{"formula": "vacancy-ordered double perovskite Rb2MoCl6", "experiment": "formation enthalpy -1479 kJ/mol, or -1.703 eV/atom (single crystal, 298 K)", "xc": "GGA-PBE", "ΔHf [eV atom⁻¹]": -1.5}
{"formula": "Ga3PAs2", "sg": "Cc", "case": "ε_biax = +2.25% in the (010) plane", "xc": "GGA-PBEsol", "volume [Å^3/atom]": 22}
{"formula": "yttrium cobalt carbide (Y2CoC4)", "sg": "Ibam", "xc": "GGA-PBE", "net magnetization [Bohr magnetons per atom]": 0.1}
{"formula": "CsCl-type ruthenium monoaluminide", "case": "-4.5% uniaxial deformation along [001], cell otherwise fixed", "xc": "GGA-PBEsol", "lowest zone-center optical phonon frequency (negative if imaginary) [1/cm]": 343.6}
{"formula": "Al2SeS", "sg": "P-6m2", "case": "+4.5% biaxial strain in the (0001) plane, other dimensions held", "xc": "r²SCAN+D4", "remark": "doubtful", "electron effective mass [m_e]": 0.70}
{"formula": "ordered Cd0.2Hg0.8S", "sg": "R3m", "case": "ε_biax = -1.6% in the (0001) plane", "xc": "Stillinger-Weber (force field)", "elastic strain energy [meV per atom]": 4.840, "avg. in-plane stress (+ = tension) [GPa]": -1.959}
{"formula": "ordered InAs0.4Sb0.6", "sg": "R3m", "xc": "PET-OMAD-S (machine-learned potential)", "remark": "without LO-TO splitting", "highest Γ-point phonon frequency [1/cm]": 207}
{"formula": "BeO", "sg": "F-43m", "case": "+0.8% biaxial strain in the (111) plane", "experiment": "unstrained BeO (P63mc): band gap 10.6 eV", "xc": "WC", "calculated energy band gap [eV]": 6.7}
{"formula": "ordered AlP0.2As0.8", "sg": "Cm", "xc": "GGA-PBEsol", "volume [Å^3/atom]": 22}
{"formula": "ordered In0.5Al1.5O3", "sg": "Cm", "xc": "GGA-PBE", "calculated energy band gap [eV]": 2.6}
{"formula": "barium strontium hafnium oxide (BaSrHf2O6)", "sg": "Fm-3m", "case": "ε_biax = +0.5% in the (111) plane", "xc": "HSE06@PBE", "calculated energy band gap [eV]": 5.3}
{"formula": "zinc silicon nitride", "sg": "P-6m2", "xc": "LDA", "N(E) within ~0.2 eV of EF [states/eV per atom]": 0.265, "average vF [10⁵ m/s]": 5.340, "elastic constant C11 [GPa]": 361.3, "elastic constant C12 [GPa]": 361.3, "elastic constant C13 [GPa]": 3.54, "elastic constant C33 [GPa]": 155.2}